{"formula": "YAl3N4", "sg": "Cm", "case": "K_Al, ordered alloy, Wyckoff position 2a, coordinated by 4 N at an average distance of 1.95 Å", "xc": "r2SCAN", "remark": "this charge state isn't settled", "K local moment for q = +3 (PAW sphere) [Bohr magnetons]": 0.00}